CaCu2Al2 [I4/mmm], Al 2p core level, reference: aluminium, in space group 225; r2SCAN meta-GGA; binding energy from the Fermi level 71.82 eV; binding energy shift -0.88 eV; initial state part of the shift -0.85 eV; screening part of the shift -0.03 eV
BaCo4InO7 [P1, no. 1]; r2SCAN+U (remark: without LO-TO splitting); top optical phonon 646 cm⁻¹